Simulation summary

When triclinic SrSbS4 [P-1, #2] ((001) in-plane biaxial strain of +3%, no out-of-plane cell relaxation) is calculated with r²SCAN, the strain energy is 5.914 meV/atom and the ⟨σ∥⟩ (tension positive) is 1.027 GPa. When monoclinic MoCo2NiSi5 [Cm, #8] (ε_[001] = -0.5%, uniaxial) is calculated with MACE-MPA-0 (machine-learned potential), the strain energy is 0.163 meV/atom and the uniaxial stress σ (positive in tension) is -0.772 GPa. We ran rigid-ion Morse (force field) on rhombohedral Ba3NiO4 [R-3c, #167] (ε = +2% along [0001], all other strain components zero) and found that its strain energy is 2.145 meV/atom and its uniaxial stress σ (positive in tension) is 1.756 GPa. When wurtzite InSb (+3.38% [11-20]/[0001] shear strain) is calculated with vdW-DF3-opt2, the strain energy is 1.851 meV/atom and the shear stress σs is 0.495 GPa. We ran PET-OMAD-S (machine-learned potential) on monoclinic Sr2SnH8 [C2/m, #12] (-1% biaxial strain parallel to (001)) and found that its strain energy is 0.485 meV/atom and its ⟨σ∥⟩ (tension positive) is -0.589 GPa. When Hg2Zn5S7 [I-4m2] (-2% biaxial strain in the (001) plane) is calculated with PET-MAD-S 1.6+D3(BJ) (machine-learned potential), the strain energy is 3.944 meV/atom and the ⟨σ∥⟩ (tension positive) is -1.541 GPa. We ran rVV10 on monoclinic C2H12F6N6Ti [C2/m, #12] (-1.2% biaxial strain parallel to (001)) and found that its strain energy is 0.661 meV/atom and its ⟨σ∥⟩ (tension positive) is -0.876 GPa. When rhombohedral InGaZnO4 [R3m, #160] (+1% biaxial strain parallel to (10-10)) is calculated with GGA-PBEsol, the strain energy is 1.542 meV/atom and the ⟨σ∥⟩ (tension positive) is 2.352 GPa.